Calculated properties

compound; space group; theory; mean electron effective mass [m_e]
Ga₄InAs₅; I4̄; DFT (r2SCAN); 0.04
PbSb₂SnO₆; R3; DFT (PBEsol); 0.40